DFT results

1. B2 C1 Lu1 Ni2 in I4/mmm, no. 139, +0.75% uniaxial strain along [110]: rev-vdW-DF2 density of states within about 0.2 eV of the Fermi level 0.491 states/eV per atom
2. SiC in P3m1: rVV10 density of states within about 0.2 eV of the Fermi level 0.166 states/eV per atom
3. C1 N1 Nb1 Ta1 in P3m1, no. 156, +2.4% biaxial strain in the (11-20) plane: DFT-PBEsol density of states within about 0.2 eV of the Fermi level 0.598 states/eV per atom, energy relative to the unstrained cell 14.89 meV/atom, mean in-plane stress, positive in tension 7.841 GPa
4. Fe1 Ti1 in Pm-3m, no. 221: rSCAN (remark: doubtful) density of states within about 0.2 eV of the Fermi level 0.203 states/eV per atom
5. Ga1 Mn6 Sn1 in P-6m2, no. 187: revPBE density of states within about 0.2 eV of the Fermi level 1.241 states/eV per atom, spin polarisation near the Fermi level 33.30 %, largest spin moment on one atom 1.648 μB
6. Co3 Fe1 Mn1 Ni3 in P4mm, no. 99, +0.75% biaxial strain in the (001) plane: DFT-PBEsol density of states within about 0.2 eV of the Fermi level 1.200 states/eV per atom, spin polarisation near the Fermi level -2.43 %, largest spin moment on one atom 2.647 μB, energy relative to the unstrained cell 0.792 meV/atom, mean in-plane stress, positive in tension 1.892 GPa
7. NiAs-type NiTe, -1% biaxial strain in the (0001) plane: DFT (LDA) density of states within about 0.2 eV of the Fermi level 0.595 states/eV per atom, mean Fermi velocity 4.865 10⁵ m/s, energy relative to the unstrained cell 2.168 meV/atom, mean in-plane stress, positive in tension -2.067 GPa
8. TaMoTe4, sheet: rev-vdW-DF2 density of states within about 0.2 eV of the Fermi level 0.717 states/eV per atom
9. ordered Hf<sub>0.5</sub>Ti<sub>0.5</sub>Si<sub>2</sub> in Amm2, no. 38: r2SCAN+rVV10 density of states within about 0.2 eV of the Fermi level 0.210 states/eV per atom
10. InN in P-6m2: DFT-PBE density of states within about 0.2 eV of the Fermi level 0.183 states/eV per atom, mean Fermi velocity 4.008 10⁵ m/s, energy relative to the wurtzite structure 572.7 meV/atom
11. T-La<sub>2</sub>CuO<sub>4</sub> in I4/mmm, no. 139, +2% uniaxial strain along [001], other dimensions held: DFT (LDA) density of states within about 0.2 eV of the Fermi level 0.155 states/eV per atom
12. S1 Se2 V2 in P-3m1, no. 164, at 2 GPa: PBE+D3(BJ) (remark: doubtful) density of states within about 0.2 eV of the Fermi level 0.674 states/eV per atom, spin polarisation near the Fermi level 21.06 %
13. VTiSi2 in Cmmm, +3% uniaxial strain along [001], other dimensions held: DFT-r2SCAN density of states within about 0.2 eV of the Fermi level 0.624 states/eV per atom, mean Fermi velocity 3.457 10⁵ m/s, energy relative to the unstrained cell 10.66 meV/atom, uniaxial stress, positive in tension 7.915 GPa
14. BaSrTa2O6 in Fm-3m: rSCAN density of states within about 0.2 eV of the Fermi level 0.226 states/eV per atom
15. C2 Mo1 Si1 in P6<sub>3</sub>mc, no. 186, +2% biaxial strain in the (10-10) plane: DFT (LDA) density of states within about 0.2 eV of the Fermi level 0.378 states/eV per atom
16. Co1 Fe2 Ni1 in P2/m, no. 10: DFT (LDA) density of states within about 0.2 eV of the Fermi level 0.947 states/eV per atom, mean Fermi velocity 2.800 10⁵ m/s, spin polarisation near the Fermi level -67.29 %, largest spin moment on one atom 2.683 μB
17. Cu3 Ga1 Ni3 Ta1 in Pmmm, no. 47, -0.8% uniaxial strain along [100]: DFT-PBE density of states within about 0.2 eV of the Fermi level 1.020 states/eV per atom, energy relative to the unstrained cell 0.210 meV/atom, uniaxial stress, positive in tension -0.398 GPa
18. C2 Ge1 Pb2 in R3m, no. 160, at 3 GPa: rVV10 density of states within about 0.2 eV of the Fermi level 0.350 states/eV per atom
19. P1 Ta1 in P-6m2, no. 187: PW91 density of states within about 0.2 eV of the Fermi level 0.157 states/eV per atom, mean Fermi velocity 4.055 10⁵ m/s
20. ordered Zr<sub>0.5</sub>Ti<sub>0.5</sub>N in R-3m, no. 166, on the lattice of ZrMoN2: DFT-PBEsol density of states within about 0.2 eV of the Fermi level 0.394 states/eV per atom, mean Fermi velocity 6.650 10⁵ m/s
21. Fe1 Mn1 Ti2 in P4/mmm, no. 123: RPBE density of states within about 0.2 eV of the Fermi level 0.602 states/eV per atom, mean Fermi velocity 3.927 10⁵ m/s, spin polarisation near the Fermi level -54.40 %, largest spin moment on one atom 0.901 μB
22. Ge2 Pb1 Si1 in R3m, no. 160: PBEsol+SOC density of states within about 0.2 eV of the Fermi level 0.142 states/eV per atom
23. Ag2 Al3 Cu3 in C2/m, no. 12, at 2 GPa: DFT-PBEsol density of states within about 0.2 eV of the Fermi level 0.223 states/eV per atom
24. Co2 Hf1 Si2 in I4/mmm, no. 139, +2.4% biaxial strain in the (001) plane: DFT-PBEsol density of states within about 0.2 eV of the Fermi level 0.631 states/eV per atom, mean in-plane stress, positive in tension 7.087 GPa